HSE06 predicts that the complex formed by Hf on the Al site and Hf on the Al site in theta-Al2O3 (charge +1, spin 1/2, on the Al site with 6 O at a mean 1.93 Å and the Al site with 6 O at a mean 1.93 Å, about Cs symmetry, nucleus: Al with 4 O at 1.74 to 1.78 Å, 3.25 Å from the atom with the most spin, mean of 2 alike) has an e²qQ/h of ²⁷Al of 4.92 MHz, a η_Q of 0.60, a N↑ − N↓ in the atom's Voronoi cell of 0.003 electrons, a local s-channel spin population (PAW-sphere projection) of 0.001 electrons, a site-projected net spin of p character (PAW sphere) of 0.001 electrons and an atomic d spin population ρ_d (PAW sphere) of 0.001 electrons. BEEF-vdW on rescaled rev-vdW-DF2 geometries predicts that S penetration into stepped Ir(211) (1.4 S nm⁻², initial state: lowest-energy site ≤ 2.15 Å deep, final state: lowest-energy site 2.15–4.3 Å deep) (remark: not checked against measurements; a host atom moved far off its site; the saddle leads to a state with a displaced host atom; not the effective barrier, as the route passes a lower minimum that would trap the atom) has an energy of the saddle point relative to the starting site, without zero-point energy of 2.95 eV. PBEsol on r2SCAN geometries predicts that Zn on Hf's site in HfC (Fm-3m) (remark: not checked against measurements) has a dissolution energy of Zn with elemental bulk Zn and Hf as reference states of 6.67 eV. PBEsol on HSE06 geometries gives interstitial Ag in β-Si3N4 (charge 0, spin 1/2, about C3h symmetry, nucleus: N with 3 Si at 1.73 to 1.74 Å, 5.42 Å from the atom with the most spin, mean of 6 alike) an isotropic ¹⁴N hfcc of 2.29 MHz, a dipolar hyperfine coupling T of ¹⁴N (A∥ = A_iso + 2T) of 0.10 MHz, a ¹⁴N quadrupole coupling constant e²qQ/h of -2.21 MHz and a N↑ − N↓ in the atom's Voronoi cell of 0.004 electrons. HSE06 on r2SCAN geometries gives BAs (F-43m) with Zn on 3.12% of the B sites (1.1×10²¹ cm⁻³) (periodic array of neutral dopants, at the undoped r2SCAN lattice, no spin-orbit coupling) (remark: not checked against measurements) a penetration of the Fermi level into the valence band of 0.352 eV and an E_C − E_F of 1.973 eV. PBEsol at r2SCAN's lattice predicts that O on As's site next to interstitial H in zinc-blende AlAs (F-43m) (charge +2, Cs symmetry, local vibrational mode: the highest of 7, mainly a stretch of O-H) has a harmonic mode frequency ω (64-site supercell, Brillouin zone sampled at one point) of 3320 cm⁻¹. r2SCAN gives an In atom (bonded to 5 O; 3.74 Å from the defect) at an O vacancy (charge 0; the missing O was bonded to 1 In, 1 Ga and 2 Zn; nearest metals Ga at 1.5 Å, Zn at 1.7 Å, Zn at 2.1 Å, In at 2.4 Å and Zn at 3.4 Å) in amorphous mixed oxide of indium, gallium and zinc in the atomic proportions 4:2:3 (remark: not checked against measurements; a learned potential made the glass; with the core hole its sign may differ) an In 1s binding energy shift in the initial-state approximation, relative to the In mean in the pristine film of 0.26 eV and a defect-induced initial-state shift in the In 1s binding energy of the same atom of 0.15 eV. RPBE on r2SCAN+rVV10 geometries gives a wurtzite-phase Al0.67Sc0.33N (0001) layer between two grounded Ti-terminated TiN (111) contacts (8 cation planes thick, ordered alloy with zigzag chains of the rarer cation, rock-salt TiN strained to fit the film, abrupt single-domain model, with Sc in place of all the outermost cations at its top interface, polarized toward the top interface) (remark: the same calculation in HSE06 missed its lab check; the electrode is strained by up to 5.6%) an n-type SBH (polarization away from the interface) of 0.48 eV, an electron SBH at the interface on the head side of the polarization vector of 1.30 eV, a hole Schottky barrier height with polarization pointing away from the interface of 2.48 eV and a hole Schottky barrier height with polarization pointing toward the interface of 1.66 eV. r2SCAN ΔSCF on r2SCAN+rVV10 geometries predicts that a Ti atom (in Cl3Ti; bonded to 3 Cl, and to 3 O of the surface) of the adsorbed product of the step TiCl4 → TiCl3* + Cl* on bare rutile TiO2(110) (coverage 0.87 per nm²) (remark: not checked against measurements; the product may have lower forms; less sure for a transition metal in a compound) has a ΔBE(Ti 2p3/2) vs. gas-phase TiCl4 (reference Ti bonded to 4 Cl) of -1.39 eV, a ΔBE_initial(Ti 2p3/2) vs. Ti bonded to 4 Cl in TiCl4(g) of 0.22 eV and a screening term in ΔE_B(Ti 2p3/2) relative to Ti bound to 4 Cl in TiCl4(g) of -1.61 eV. PBEsol ΔSCF on HSE06 geometries predicts that an O atom (bonded to 2 Si at 1.59 to 1.61 Å with an angle of 138°; 4.2 Å from the defect's centre; 3.0 Å into the amorphous SiO2 from the interface at the Si face (0001) of 4H-SiC) at interstitial H (charge +1; 1.4 Å into the amorphous SiO2 from the interface at the Si face (0001) of 4H-SiC) in a stack of nitrided SiO2 on the (0001) and (000-1) faces of 4H-SiC (remark: atoms' shifts narrowly missed their lab check; one small model of the interface) has an O 1s BE shift (reference: mean peak position inside the amorphous SiO2, defect absent) of 0.09 eV, an O 1s binding energy shift due to initial-state effects, relative to the line averaged over the interior of the amorphous SiO2 before the defect is introduced of 0.29 eV and a core-hole screening part of the oxygen 1s XPS peak shift from the mean position inside the defect-free amorphous SiO2 layer of -0.20 eV. TASK gives an interstitial O atom near the interface of a Si4O5N2 layer on Si(001) (site in a-Si4O5N2 at 0.1 Å from interface no. 1, coordinated by 2 Si in the 0 state and by 2 Si in the -2 state) (remark: one site in one model; shallow levels aren't counted) a charge state stable for all Fermi levels in the Si band gap of 0.00 e. r2SCAN+rVV10 gives the band of the bend of OH bonded to Si (2 modes per cell) at the reacting site after the step O-H* + Si(nPr)Cl3 → O-Si(nPr)Cl2* + HCl on low-cristobalite SiO2(101) (single-silanol coverage: 4.9 nm⁻²) (simulation cell of 1.6 nm²) (remark: not checked against measurements; the product may have lower forms; less sure, as it couples to atoms that were held) an IR band intensity per simulation cell (electric field along the surface normal) of 150 km/mol. PBEsol gives a solute Ag atom at the coincidence boundary between the (0001) faces of Ru and Ti (areal solute density 1/1.01 nm⁻², commensurate 16:13 surface cells, θ = 13.9°, ε(Ti) = 2.2%, 2.2%) (remark: the same calculation in r2SCAN missed its lab check; an idealized interface, with no sites tried inside the Ti; a lower structure may exist; the conductor would break within itself first) a Rice-Wang change in cleavage work per impurity atom (negative when embrittling), impurity left on the Ti side of the cleaved interface of -1.31 eV. r2SCAN+rVV10 on rescaled r2SCAN geometries gives N_i migration in RuO2 (P42/mnm) (stable configuration: substitutional N on the O sublattice plus the ejected O atom) (remark: not checked against measurements; run without spin, though r2SCAN would give the crystal moments) an activation barrier for 3D migration neglecting zero-point vibrational energy of 1.37 eV and a migration energy E_m for three-dimensional diffusion including r2SCAN ZPE of 1.33 eV. PBEsol + Kubo-Greenwood predicts that randomly distributed Ti_Mo substitutional defects in Mo (Im-3m) (12.0 defects per 100 lattice sites, static lattice, directionally averaged) has an electrical resistivity in the T → 0 limit of 9.1 μΩ-cm and a ρ_res/c (c = defect concentration) of 0.76 μΩ cm per % of sites. r2SCAN-D4/SMD//B3LYP-D4 predicts that B–N bond rupture of B(NH2)2–NHB(NH2)2, a boron nitride cluster model, by water-solvated F⁻ (with 3 extra explicit water molecules and 1 M etchant, via an associative route) (remark: this method missed its lab check) has a ΔG‡ at 25 °C (maximum rise in G from the reactants or any prior minimum) of 110.0 kJ mol⁻¹ and a base-10 logarithm of the per-bond Eyring rate in s⁻¹ at 25 °C and an etchant concentration of 1 mol L⁻¹ of -6.5.